Calculated properties

gas-phase reaction BH(NMe2)2 → B(NMe2)2 + H
functional: a collision-limit estimate on ωB97M-V//PBE0-D3(BJ)
remark: not checked against measurements
upper-bound log10 k(p→∞) at 200 °C, with k in s⁻¹: -32.5
upper-bound log10 k(p→∞) at 300 °C, with k in s⁻¹: -23.9
upper-bound log10 k(p→∞) at 400 °C, with k in s⁻¹: -17.8

gas-phase reaction Hf(NMe2)3(O2CH) → Hf(NMe2)3 + O2CH
functional: a collision-limit estimate on ωB97M-V//PBE0-D3(BJ)
remark: not checked against measurements; the functionals disagree widely
upper-bound log10 k(p→∞) at 200 °C, with k in s⁻¹: -44.5
upper-bound log10 k(p→∞) at 300 °C, with k in s⁻¹: -33.4
upper-bound log10 k(p→∞) at 400 °C, with k in s⁻¹: -25.5

gas-phase reaction GeF4(NMe3) → GeF4 + NMe3
functional: a collision-limit estimate on r²SCAN-D4//PBE0-D3(BJ)
remark: not checked against measurements
upper-bound log10 k(p→∞) at 200 °C, with k in s⁻¹: 8.0
upper-bound log10 k(p→∞) at 300 °C, with k in s⁻¹: 9.8
upper-bound log10 k(p→∞) at 400 °C, with k in s⁻¹: 11.1

gas-phase reaction BaI2 → BaI + I
functional: a collision-limit estimate on r²SCAN-D4//PBE0-D3(BJ)
remark: not checked against measurements
upper-bound log10 k(p→∞) at 200 °C, with k in s⁻¹: -24.9
upper-bound log10 k(p→∞) at 300 °C, with k in s⁻¹: -17.9
upper-bound log10 k(p→∞) at 400 °C, with k in s⁻¹: -12.9

gas-phase reaction TaF4(OtBu) → TaF3(OtBu) + F
functional: a collision-limit estimate on ωB97M-V//PBE0-D3(BJ)
remark: not checked against measurements
upper-bound log10 k(p→∞) at 200 °C, with k in s⁻¹: -46.3
upper-bound log10 k(p→∞) at 300 °C, with k in s⁻¹: -35.0
upper-bound log10 k(p→∞) at 400 °C, with k in s⁻¹: -27.1

gas-phase reaction MnI3 → MnI2 + I
functional: a collision-limit estimate on PBE0-D3(BJ)
remark: not checked against measurements
upper-bound log10 k(p→∞) at 200 °C, with k in s⁻¹: 5.0
upper-bound log10 k(p→∞) at 300 °C, with k in s⁻¹: 6.7
upper-bound log10 k(p→∞) at 400 °C, with k in s⁻¹: 8.0

gas-phase reaction Mg(tBu)2 → Mg(tBu) + tBu
functional: a collision-limit estimate on ωB97M-V//PBE0-D3(BJ)
remark: not checked against measurements
upper-bound log10 k(p→∞) at 200 °C, with k in s⁻¹: -1.4
upper-bound log10 k(p→∞) at 300 °C, with k in s⁻¹: 2.3
upper-bound log10 k(p→∞) at 400 °C, with k in s⁻¹: 4.9

gas-phase reaction ZrF3(OH) → ZrF3 + OH
functional: a collision-limit estimate on ωB97M(2)//PBE0-D3(BJ)
remark: not checked against measurements
upper-bound log10 k(p→∞) at 200 °C, with k in s⁻¹: -42.0
upper-bound log10 k(p→∞) at 300 °C, with k in s⁻¹: -31.7
upper-bound log10 k(p→∞) at 400 °C, with k in s⁻¹: -24.5

gas-phase reaction BEt2 → BEt + Et
functional: a collision-limit estimate on r²SCAN-D4//PBE0-D3(BJ)
remark: not checked against measurements
upper-bound log10 k(p→∞) at 200 °C, with k in s⁻¹: -16.2
upper-bound log10 k(p→∞) at 300 °C, with k in s⁻¹: -10.0
upper-bound log10 k(p→∞) at 400 °C, with k in s⁻¹: -5.7

the gas-phase reaction GeH3(NHMe) → GeH3 + NHMe
functional: a collision-limit estimate on CCSD(T)//PBE0-D3(BJ)
remark: not checked against measurements
upper-bound log10 k(p→∞) at 200 °C, with k in s⁻¹: -17.4
upper-bound log10 k(p→∞) at 300 °C, with k in s⁻¹: -11.2
upper-bound log10 k(p→∞) at 400 °C, with k in s⁻¹: -6.9

gas-phase reaction In(OEt)3 → In(OEt)2 + OEt
functional: a collision-limit estimate on r²SCAN-D4//PBE0-D3(BJ)
remark: not checked against measurements
upper-bound log10 k(p→∞) at 200 °C, with k in s⁻¹: -8.2
upper-bound log10 k(p→∞) at 300 °C, with k in s⁻¹: -3.3
upper-bound log10 k(p→∞) at 400 °C, with k in s⁻¹: 0.2

gas-phase reaction TiCl3(OtBu) → TiCl2(OtBu) + Cl
functional: a collision-limit estimate on r²SCAN-D4//PBE0-D3(BJ)
remark: not checked against measurements
upper-bound log10 k(p→∞) at 200 °C, with k in s⁻¹: -28.8
upper-bound log10 k(p→∞) at 300 °C, with k in s⁻¹: -20.7
upper-bound log10 k(p→∞) at 400 °C, with k in s⁻¹: -15.1

gas-phase reaction AlMeCl2(C2H4) → AlMeCl2 + C2H4
functional: a collision-limit estimate on CCSD(T)//PBE0-D3(BJ)
remark: not checked against measurements
upper-bound log10 k(p→∞) at 200 °C, with k in s⁻¹: 12.7

gas-phase reaction SiMe3(NSi2H6) → SiMe3 + NSi2H6, NSi2H6: disilylamido
functional: a collision-limit estimate on CCSD(T)//PBE0-D3(BJ)
remark: not checked against measurements
upper-bound log10 k(p→∞) at 200 °C, with k in s⁻¹: -33.9
upper-bound log10 k(p→∞) at 300 °C, with k in s⁻¹: -24.6
upper-bound log10 k(p→∞) at 400 °C, with k in s⁻¹: -18.0

gas-phase reaction RhCp(CO)(NMe3) → RhCp(CO) + NMe3
functional: a collision-limit estimate on ωB97M-V//PBE0-D3(BJ)
remark: not checked against measurements; a ground state's spin is unsure
upper-bound log10 k(p→∞) at 200 °C, with k in s⁻¹: 3.8
upper-bound log10 k(p→∞) at 300 °C, with k in s⁻¹: 6.5
upper-bound log10 k(p→∞) at 400 °C, with k in s⁻¹: 8.3

gas-phase reaction Si(NH2)2(NMe2)2 → Si(NH2)2(NMe2) + NMe2
functional: a collision-limit estimate on r²SCAN-D4//PBE0-D3(BJ)
remark: not checked against measurements
upper-bound log10 k(p→∞) at 200 °C, with k in s⁻¹: -20.2
upper-bound log10 k(p→∞) at 300 °C, with k in s⁻¹: -13.1
upper-bound log10 k(p→∞) at 400 °C, with k in s⁻¹: -8.0